DFT results

We ran r2SCAN meta-GGA on Ti5In [Cmmm] and found that its unit-cell parameter a is 4.154 Å, its b is 12.54 Å, its lattice constant c is 4.107 Å, its D_calc is 5.498 g/cc, its mean nearest-neighbour (NN) spacing is 2.869 Å and its minimum interatomic distance is 2.843 Å.

When Te substituting for I (next to 3 K, 2 Na and 1 Tl) in K2NaTlI4 [P2/m] (1 in 16) is calculated with HSE06 hybrid DFT, the unit-cell parameter a is 8.548 Å, the b is 4.931 Å, the lattice constant c is 8.529 Å, the doped-site bond distance d_avg, averaged over the 6 nearest neighbours is 3.431 Å and the ΔV_atom/V_atom is -0.742 %.

When VMo2NbSe8 [P-6m2] is calculated with r2SCAN+D3(BJ), the unit-cell parameter a is 3.354 Å and the lattice constant c is 25.61 Å.

We ran DFT (PBEsol) on C on the Al site (C_Al) in CuAl2O4 [I4_1/amd] (substitution level 1/8) and found that its unit-cell parameter a is 5.736 Å, its lattice constant c is 8.301 Å, its doped-site bond distance d_avg, averaged over the 6 nearest neighbours is 1.951 Å and its ΔV_atom/V_atom is 3.463 %.

We ran r2SCAN meta-GGA on Sb on the Sn site (Sb_Sn) (site 1 of 2) in ordered Si0.5Ge0.25Sn0.25 [R3m] (substitution level 1/8) and found that its unit-cell parameter a is 4.095 Å, its lattice constant c is 40.09 Å, its doped-site bond distance d_avg, averaged over the 4 nearest neighbours is 2.597 Å and its ΔV_atom/V_atom is -0.032 %.

We ran r2SCAN meta-GGA on KF [P6_3/mmc] and found that its unit-cell parameter a is 3.657 Å, its lattice constant c is 6.446 Å, its D_calc is 2.585 g/cc, its mean nearest-neighbour (NN) spacing is 2.656 Å and its average distance from K to its 6 nearest neighbors is 2.656 Å. In the lab, KF (NaCl type, Fm-3m) shows a density of 2.48 g/cm³ (293 K).

When As on the Se site (As_Se) (site 1 of 3) in ordered Mg0.4Cd0.6Se [I-4m2] (substitution level 1/25) is calculated with r2SCAN meta-GGA, the unit-cell parameter a is 4.277 Å, the lattice constant c is 30.38 Å, the doped-site bond distance d_avg, averaged over the 4 nearest neighbours is 2.593 Å and the ΔV_atom/V_atom is -0.015 %.

When ordered Mg0.25Cd0.25Zn0.5Se [Pmm2] is calculated with r2SCAN meta-GGA, the unit-cell parameter a is 4.121 Å, the b is 4.126 Å and the lattice constant c is 11.79 Å.

When N on the O site (N_O) in Li3SrNb4O12 [Im-3] (substitution level 1/24) is calculated with r2SCAN meta-GGA, the unit-cell parameter a is 7.650 Å, the doped-site bond distance d_avg, averaged over the 3 nearest neighbours is 2.009 Å and the ΔV_atom/V_atom is 0.082 %.

We ran r2SCAN meta-GGA on Sn on the Ga site (Sn_Ga) (4-fold site) in Ba6Ga5N [R-3c] (substitution level 1/10) and found that its unit-cell parameter a is 7.934 Å, its lattice constant c is 42.26 Å, its doped-site bond distance d_avg, averaged over the 4 nearest neighbours is 2.871 Å and its ΔV_atom/V_atom is 1.405 %.

We ran r2SCAN meta-GGA on Cu substituting for Ir in Ba6IrPt2 [R-3] (1 in 4) and found that its unit-cell parameter a is 7.873 Å, its lattice constant c is 22.57 Å, its doped-site bond distance d_avg, averaged over the 6 nearest neighbours is 3.261 Å and its ΔV_atom/V_atom is 0.954 %.

When ordered Ta1.6Nb0.4C [P-1] is calculated with r2SCAN meta-GGA, the unit-cell parameter a is 3.113 Å, the b is 7.326 Å and the lattice constant c is 9.613 Å.